{"compound": "InScN2 (indium scandium nitride)", "space_group": "Cm", "method": "PET-OMat-S (machine-learned potential)", "remark": "without LO-TO splitting", "top zone-centre optical mode [cm-1]": 613}
{"compound": "Ga2Al3As5 (gallium aluminum arsenide)", "space_group": "R3m", "method": "PBEsol", "C13 [GPa]": 35.90, "C33 [GPa]": 141.4, "C44 [GPa]": 36.00, "ν_H": 0.259, "empirically estimated Vickers hardness [GPa]": 6.180, "polycrystalline P-wave velocity [km/s]": 5.383}
{"compound": "tetragonal barium carbide", "expt.": "a = 4.4, c = 7.06 Å (C11 type), density = 3.895 g/cm³ (tetragonal, X-ray)", "method": "PBE", "length of lattice vector a [Å]": 4.393, "c-axis length [Å]": 7.252, "calculated density [g cm⁻³]": 3.829, "mean NN distance [Å]": 1.841}
{"compound": "Sb2AsPO10", "space_group": "C2", "system": "-1.5% uniaxial strain along [001]", "method": "PET-OMAD-S (machine-learned potential)", "ΔE vs. the undeformed cell [meV per atom]": 1.998, "axial stress under uniaxial loading (tensile positive) [GPa]": -3.272}
{"compound": "intermetallic RuFe", "space_group": "R-3m", "method": "LDA", "remark": "not the ground state; doubtful: it includes the strain energy of another functional's geometry", "relative energy E_rel (reference: Cmmm structure) [meV per atom]": -197.7}
{"compound": "zinc-blende InP", "space_group": "F-43m", "expt.": "band gap = 1.34 eV (zincblende, 300 K, direct)", "method": "GW (G0W0 from PBE)", "theoretical energy gap [eV]": 0.89}
{"compound": "Mg3Cd2O5 (magnesium cadmium oxide)", "space_group": "Immm", "method": "HSE06", "theoretical energy gap [eV]": 2.68}
{"compound": "YScTa2O8 (yttrium scandium tantalum oxide)", "space_group": "P2", "system": "-0.75% uniaxial strain along [100]", "method": "LDA", "remark": "doubtful", "hole effective mass m_h* harmonically averaged over directions [m₀]": 2.086}
{"compound": "InAlO3 (indium aluminum oxide)", "space_group": "Cm", "method": "LDA", "remark": "doubtful: it includes the strain energy of another functional's geometry", "heat of formation [eV atom⁻¹]": -2.54}
{"compound": "intermetallic NbAl5", "space_group": "R-3c", "method": "PET-OMat-S (machine-learned potential)", "C44 [GPa]": 88.27}
{"compound": "MgCdZn8Se10 (magnesium cadmium zinc selenide)", "space_group": "P3m1", "system": "-1.5% biaxial strain in the (10-10) plane", "method": "r2SCAN", "hole effective mass m_h* harmonically averaged over directions [m₀]": 0.510, "ΔE vs. the undeformed cell [meV per atom]": 3.900, "average in-plane stress (tensile positive) [GPa]": -1.671}
{"compound": "Sr2HfSnO6 (strontium hafnium tin oxide)", "space_group": "Fm-3m", "method": "PBE", "length of lattice vector a [Å]": 8.253, "calculated density [g cm⁻³]": 6.718, "mean NN distance [Å]": 2.232, "minimum first-shell distance around Sn [Å]": 2.059, "first-shell Sn bond distance (max.) [Å]": 2.059}
{"compound": "titanium disilicide (TiSi2)", "space_group": "Fm-3m", "method": "r2SCAN", "DOS within ~0.2 eV of E_F [states/eV per atom]": 0.651, "Fermi-surface average of v_F [10⁵ m/s]": 5.491, "spin polarization around the Fermi energy [%]": 31.88}
{"compound": "SmAsO4", "space_group": "I41/a", "system": "-1.2% uniaxial strain along [100]", "method": "PBEsol", "magnetic moment per atom [μ_B/atom]": 0.83}
{"compound": "spinel CdAl2O4", "space_group": "Fd-3m", "method": "PBEsol", "electron effective mass [m₀]": 0.30}
{"compound": "Sb2Se2Te", "system": "2D form, +2.25% uniaxial strain in its plane, at right angles to a shortest lattice vector", "method": "HSE06@PBE", "ionization potential (IP) [eV]": 5.74}